Computed values

- cyclo[C(O)CCH$_2$CHCCCH$_2$CH$_2$]* + O* → cyclo[C(O)CCHCHCCCH$_2$CH$_2$]* + OH* on Ir(100): rev-vdW-DF2 (remark: this method missed its lab check) activation energy E$_a$ (reference: reactants adsorbed separately) 1.32 eV